Simulation summary

crystal	system	method	remark	result
gas-phase reaction GeMe3(CH2Ph) → GeMe3 + CH2Ph	-	ωB97M-V//PBE0-D3(BJ)	-	BDE at 298 K 288.6 kJ mol⁻¹; ΔG (298 K, 1 bar) 234 kJ mol⁻¹; ΔG (500 K, 1 bar) 194 kJ mol⁻¹; ΔG (700 K, 1 bar) 155 kJ mol⁻¹
gas-phase reaction La(NEt2)3 → La(NEt2)2 + NEt2	-	ωB97M(2)//PBE0-D3(BJ)	not checked against measurements	BDE at 298 K 334.4 kJ mol⁻¹
gas-phase reaction TaF4(NEtMe) → TaF3(NEtMe) + F	-	r2SCAN-D4//PBE0-D3(BJ)	-	BDE at 298 K 589.8 kJ mol⁻¹
gas-phase reaction GaMe2(dmae) → GaMe2 + dmae	dmae: 2-dimethylaminoethoxo	PBE0-D3(BJ)	not checked against measurements	BDE at 298 K 431.1 kJ mol⁻¹; ΔS_rxn at 298 K and 1 bar 211 J/(mol K)
the gas-phase reaction VI4 → VI3 + I	-	ωB97M-V//PBE0-D3(BJ)	unsure, as CCSD(T) disagrees	BDE at 298 K 129.0 kJ mol⁻¹; ΔG (298 K, 1 bar) 85 kJ mol⁻¹; ΔG (500 K, 1 bar) 53 kJ mol⁻¹; ΔG (700 K, 1 bar) 22 kJ mol⁻¹
the gas-phase reaction InMe2(NMe2) → InMe(NMe2) + Me	-	r2SCAN-D4//PBE0-D3(BJ)	not checked against measurements	BDE at 298 K 240.7 kJ mol⁻¹
gas-phase reaction ZnH(OEt) → ZnH + OEt	-	CCSD(T)//PBE0-D3(BJ)	not checked against measurements	BDE at 298 K 386.8 kJ mol⁻¹
gas-phase reaction Ca(tfac)2 → Ca(tfac) + tfac	tfac: trifluoroacetylacetonato	ωB97M-V//PBE0-D3(BJ)	not checked against measurements	BDE at 298 K 538.0 kJ mol⁻¹; ΔG (298 K, 1 bar) 478 kJ mol⁻¹; ΔG (500 K, 1 bar) 434 kJ mol⁻¹; ΔG (700 K, 1 bar) 390 kJ mol⁻¹
gas-phase reaction GeH2(C2H4) → GeH2 + C2H4	-	PBE0-D3(BJ)	not checked against measurements	BDE at 298 K 93.9 kJ mol⁻¹; ΔS_rxn at 298 K and 1 bar 142 J/(mol K)
gas-phase reaction GaEt3(NHMe2) → GaEt3 + HNMe2	-	ωB97M-V//PBE0-D3(BJ)	this method missed its lab check	BDE at 298 K 86.0 kJ mol⁻¹; ΔG (298 K, 1 bar) 35 kJ mol⁻¹; ΔG (500 K, 1 bar) 0.0 kJ mol⁻¹; ΔG (700 K, 1 bar) -34 kJ mol⁻¹
gas-phase reaction W(tBu)Cl5 → WCl5 + tBu	-	CCSD(T)//PBE0-D3(BJ)	spin-orbit coupling is treated only roughly	BDE at 298 K 72.2 kJ mol⁻¹
gas-phase reaction MoCl5(C2H4) → MoCl5 + C2H4	-	CCSD(T)//PBE0-D3(BJ)	-	BDE at 298 K 22.8 kJ mol⁻¹
gas-phase reaction B(OH)2 → B(OH) + OH	-	r2SCAN-D4//PBE0-D3(BJ)	not checked against measurements	BDE at 298 K 439.2 kJ mol⁻¹
gas-phase reaction Ir(Me-amd)(CO)2 → Ir(Me-amd)(CO) + CO	Me-amd: N,N'-dimethylacetamidinato	ωB97M(2)//PBE0-D3(BJ)	not checked against measurements	BDE at 298 K 280.6 kJ mol⁻¹
gas-phase reaction SnH3(OEt) → SnH3 + OEt	-	ωB97M(2)//PBE0-D3(BJ)	not checked against measurements	BDE at 298 K 327.3 kJ mol⁻¹
the gas-phase reaction GaCl2(NHMe) → GaCl2 + NHMe	-	r2SCAN-D4//PBE0-D3(BJ)	not checked against measurements	BDE at 298 K 308.1 kJ mol⁻¹